Within DFT (r2SCAN), KNa2Au3SbP in R3m is found to have a CBM effective mass of 0.16 mₑ.

GaInSc4N6 in P2/m, No. 10 was studied in DFT (r2SCAN), where its softest optical mode frequency at q = 0 (negative if unstable) equals 92.66 cm⁻¹.

HfSe2 in Fddd, No. 70 was studied in DFT (r2SCAN), where its volume per atom equals 26.1 Å^3/atom.

MgZn4S3Te2 in Imm2 was studied in DD-r2SCANH, where its theoretical Eg equals 2.40 eV.